DFT results

With HSE06 hybrid DFT, we obtain for the As-Be pair (As_C–Be_C) in cubic diamond (C) (charge 0, spin 1/2, about C3v symmetry, nucleus: C with 4 C at 1.53 to 1.54 Å, 6.2 Å from the atom with the most spin, mean of 3 alike) a ¹³C isotropic hyperfine parameter a_iso of 4.76 MHz, a dipolar part of the ¹³C hyperfine interaction, (A∥ − A_iso)/2 of 0.91 MHz, an integrated spin magnetization in the atom's Voronoi volume of 0.006 electrons, a PAW-sphere s spin population of the atom of 0.001 electrons and a p-orbital spin population in the atom's PAW sphere of 0.004 electrons.